- near-interface dangling-bond defect on a C atom bonded to three Si atoms, in SiO2 on the polar (0001)/(000-1) surfaces of 4H-SiC, 0.8 Å into the 4H-SiC from interface 2, the C face, (000-1), of 4H-SiC against SiO2, total charge 0, reaction: C-H + NH3 → C-NH2 + H2: RPBE (remark: one path at one site in one model; not checked against measurements) E_rel of the initial state (ref. charge-neutral passivated site alone and free NH3) 1.01 eV, relative energy of the transition structure (zero: neutral passivated defect alone + gaseous NH3) 5.69 eV, EFS relative to isolated neutral passivated site + NH3(g) 2.63 eV